DFT results

Crystal & Space group & System & Functional & Remark & Cleaving energy [J m-2] \\
\hline
GeSb$_2$Te$_4$ & R3m & two-dimensional structure, 2 monolayers & r²SCAN+rVV10 & - & 0.35 \\
GeScSbSe$_4$ & R3m & two-dimensional structure, 1L & vdW-DF-cx & - & 0.35 \\
WSSe & R3m & two-dimensional structure, 1L & PBE+D3(BJ) & - & 0.59 \\
NbSe$_2$ & P6$_3$/mmc & two-dimensional structure, 4 monolayers & LDA & - & 0.39 \\
MoTaSe$_4$ & Cm & two-dimensional structure, 1L & optB88-vdW & - & 0.44 \\
beta-ZrNBr & - & two-dimensional structure, 1L & PBE+D3(BJ) & - & 0.31 \\
HfSSe & P3m1 & two-dimensional structure, 2 monolayers & PET-OMAD-S+D3(BJ) (machine-learned potential) & - & 0.71 \\
CdI2-type MgBr2 & P-3m1 & sheet, 2 layers & PBE+D3(BJ) & - & 0.21 \\
β-GaSe & P63/mmc & sheet, 1 layer & PBE+D3(BJ) & - & 0.30 \\
GaTlSeTe & R3m & two-dimensional structure, 4 monolayers & r²SCAN+D3(BJ) & doubtful: it includes the strain energy of another functional's geometry & 0.27 \\
Mo2ReS5Se & Cm & sheet, 1 layer & PBE+D3(BJ) & - & 0.57 \\
MoWS$_3$Se & Pm & two-dimensional structure, 2 monolayers & PET-OMat-S+D3(BJ) (machine-learned potential) & - & 0.54 \\
MgSn$_3$O$_4$ & Amm2 & two-dimensional structure, 2 monolayers & PET-OMat-S+D3(BJ) (machine-learned potential) & - & 0.44 \\
InGaSe2 & Cm & sheet, 1 layer & PBE+D3(BJ) & - & 0.30 \\
Sc2SeTe2 & R3m & sheet, 1 layer & PET-OMAD-S+D3(BJ) (machine-learned potential) & - & 0.65 \\
ZrHfSe$_4$ & P2$_1$/m & two-dimensional structure, 2 monolayers & PBE+D3(BJ) & - & 0.47 \\